Within SevenNet-0 (machine-learned potential), iron replacing cobalt (Fe_Co) (site 2 of 3) in rhombohedral Ti2Co3Sn2 (R3m, No. 160) (1 in 12) is found to have a substitution energy of 0.03 eV. Arsenic replacing selenium (As_Se) (site 6 of 6) in trigonal TiMo2Se6 (P3m1, No. 156) (1 in 24) was studied in HSE06 (remark: doubtful: it includes the strain energy of another functional's geometry), where its substitution energy equals 1.62 eV. Within PBEsol, phosphorus replacing sulfur (P_S) (4-fold site) in monoclinic TiVS3 (P2_1/m, No. 11) (1 in 18) (remark: doubtful: it relaxed to a cell whose proportions differ from the given one's by over 8%) is found to have a substitution energy of 1.30 eV. Within HSE06, manganese replacing chromium (Mn_Cr) (site 1 of 2) in trigonal MoCrC2 (P-3m1, No. 164) (1 in 8) is found to have a substitution energy of 0.79 eV. Within LDA, iridium replacing titanium (Ir_Ti) in orthorhombic BTO (1 in 6) (remark: doubtful: it includes the strain energy of another functional's geometry) is found to have a substitution energy of 7.34 eV. Within r2SCAN, bismuth replacing germanium (Bi_Ge) (site 2 of 3) in calcium metagermanate wollastonite (P-1, No. 2) (1 in 6) is found to have a substitution energy of 3.99 eV. Germanium replacing aluminum (Ge_Al) in C11b Cr2Al (1 in 9) was studied in r2SCAN+rVV10, where its substitution energy equals 0.20 eV. Silver replacing palladium (Ag_Pd) (site 4 of 4) in tetragonal Fe2Pd9Bi (P4/mmm, No. 123) (1 in 18) was studied in r2SCAN+rVV10 (remark: doubtful: it includes the strain energy of another functional's geometry), where its substitution energy equals 0.45 eV. Lead replacing copper (Pb_Cu) (site 2 of 3) in orthorhombic Cu2GaAlO4 (Imm2, No. 44) (1 in 8) was studied in PBEsol, where its substitution energy equals 1.24 eV. Sulfur replacing phosphorus (S_P) in tetragonal CuAl3P2Se2 (P-4m2, No. 115) (1 in 8) was studied in WC (remark: doubtful: it includes the strain energy of another functional's geometry), where its substitution energy equals 0.20 eV. La substituting for Ca in CaSc2In3 (P4/mmm) (1 in 4) was studied in PET-MAD-S 1.6 (machine-learned potential), where its substitution energy equals -0.22 eV. Arsenic replacing germanium (As_Ge) in monoclinic Sr3Ga2GeSi (C2, No. 5) (1 in 5) was studied in r2SCAN, where its substitution energy equals -0.74 eV. Hafnium replacing niobium (Hf_Nb) (site 5 of 5) in monoclinic Nb2AsP (C2, No. 5) (1 in 16) was studied in HSE06 (remark: doubtful: it includes the strain energy of another functional's geometry), where its substitution energy equals -0.17 eV. Within HSE06, vanadium replacing molybdenum (next to 2 Mo and 6 Ta) in tetragonal Ta3Mo5 (P4/mmm, No. 123) (1 in 20) (remark: doubtful: it includes the strain energy of another functional's geometry) is found to have a substitution energy of 0.26 eV. Antimony replacing arsenic (Sb_As) (site 3 of 4) in rhombohedral In3GaP2As2 (R3m, No. 160) (1 in 12) was studied in r2SCAN+SOC (remark: doubtful: it includes the strain energy of another functional's geometry), where its substitution energy equals 0.75 eV. Oxygen replacing sulfur (O_S) in tetragonal Zn4S2SeTe (P-4m2, No. 115) (1 in 8) was studied in vdW-DF2 (remark: doubtful: it includes the strain energy of another functional's geometry), where its substitution energy equals -0.51 eV. Within PBEsol, Br substituting for F in Rb2PbZnF6 (Fm-3m) (1 in 24) is found to have a substitution energy of 2.68 eV. Zn substituting for Fe in Nb2V3Fe (R-3m) (1 in 4) was studied in SCAN+rVV10 (remark: doubtful: it includes the strain energy of another functional's geometry), where its substitution energy equals 0.49 eV. Within PBEsol, germanium replacing indium (Ge_In) (site 1 of 3) in trigonal Sc2In3GaN6 (P3m1, No. 156) (1 in 9) is found to have a substitution energy of 0.83 eV. Within HSE06, indium replacing gold (In_Au) (5-fold site) in tetragonal La2Au3AgSi4 (P-4m2, No. 115) (1 in 12) is found to have a substitution energy of 1.39 eV. Within r2SCAN, Y substituting for Ba in BaOsF6 (R-3m) (1 in 4) (remark: doubtful) is found to have a substitution energy of 0.74 eV. Within PBEsol, indium replacing tin (In_Sn) (next to 3 Si and 1 Sn) in monoclinic Sn3GeSi12 (Cm, No. 8) (1 in 9) is found to have a substitution energy of 0.31 eV. Zinc replacing gallium (Zn_Ga) in hexagonal Au9Ga2Bi (P6/mmm, No. 191) (1 in 6) was studied in r2SCAN, where its substitution energy equals -0.13 eV. Pb substituting for Bi in ZnBi2O4 (C2/m) (1 in 8) was studied in r2SCAN+rVV10 (remark: doubtful: it includes the strain energy of another functional's geometry), where its substitution energy equals 1.29 eV.